Simulation summary

Task: estimate the RPBE-D3//r2SCAN+rVV10 result for SiCl4 adsorbed on a clean amorphous InGaZnO4 surface (undissociated, 0.86 molecules/nm²) (remark: not checked against measurements; one small patch, and a learned potential made the glass; at best metastable, as a reacted form is lower in r2SCAN+rVV10).
Answer: Ead (negative values indicate attraction to the surface) -0.84 eV

Task: estimate the r2SCAN on r2SCAN+rVV10 geometries result for a surface O atom (bonded to Si, and to Si of the adsorbate; 0.3 Å below the adsorbate-free surface's top heavy atom; one of 2 alike) beside the adsorbed product of the step O-H* + O-Si(OEt)3* → (O)2Si(OEt)2* + EtOH (earlier: Si(OEt)4 binds at O-H and loses OEt as EtOH) on a-SiO2 (4.1 OH/nm²) (adsorbed at an areal density of 0.69/nm²) (remark: one small patch, and a learned potential made the glass; the surface is metastable, as it has a lower form; the product may have lower forms).
Answer: O Bader charge (ground state) -1.61 e, final-state Bader charge of O, including the core-hole charge -0.89 e and initial-state ΔBE(O 1s) range across like atoms (max − min) 0.28 eV